DFT results

- La2Cu2O5 (space group Pbam), W substituting for La, 1 in 8: r²SCAN (remark: doubtful: a label or description may not fit the structure that was computed) mean distance from the doped site to its 10 nearest neighbours 2.408 Å
- tetragonal indium monotelluride (space group I4/mcm), hafnium on the indium site (10-fold site), 1 out of 16: r²SCAN (remark: doubtful: the cell's symmetry or starting geometry may have kept it from a lower structure) mean distance from the doped site to its 10 nearest neighbours 3.323 Å, change in volume per atom -5.436 %
- PdAu4InSn2 (space group Pm), As substituting for Sn (next to 6 Au, 2 In and 2 Pd), 1 in 8: GGA-PBEsol (remark: doubtful: the result may have an error that comes from the set-up or the analysis) mean distance from the doped site to its 10 nearest neighbours 2.927 Å
- InSn2Br5 (space group Fmmm), Zn substituting for In, 1 in 4: r²SCAN (remark: doubtful: the cell's symmetry or starting geometry may have kept it from a lower structure) mean distance from the doped site to its 10 nearest neighbours 3.459 Å, change in volume per atom -1.814 %
- phi-AgIn2 (space group I4/mcm), Cd substituting for Ag, 12.5% Cd: r²SCAN mean distance from the doped site to its 10 nearest neighbours 3.004 Å, change in volume per atom 1.249 %
- monoclinic La5Ga2 (space group C2/c), indium on the gallium site, 1 out of 8: r²SCAN mean distance from the doped site to its 10 nearest neighbours 3.443 Å, change in volume per atom 1.409 %
- TlSe-type In0.5Ga0.5Te, tin on the indium site, 1 out of 8: r²SCAN (remark: doubtful: the cell's symmetry or starting geometry may have kept it from a lower structure) mean distance from the doped site to its 10 nearest neighbours 3.530 Å
- Ti2Si3 (space group Fmmm), Sb substituting for Si (site 1 of 2), 1 in 18: r²SCAN mean distance from the doped site to its 10 nearest neighbours 2.975 Å, change in volume per atom 2.069 %
- tetragonal diplatinum silicide (Pt2Si) (space group I4/mmm), rhodium on the platinum site, 1 out of 16: r²SCAN mean distance from the doped site to its 10 nearest neighbours 2.677 Å, change in volume per atom -0.855 %
- tetragonal CaMn4Al8 (space group I4/mmm), nickel on the manganese site, doped with 25% nickel: r²SCAN (remark: doubtful: the cells may be in different spin or electronic states, so their differences needn't come from the stated change) mean distance from the doped site to its 10 nearest neighbours 2.598 Å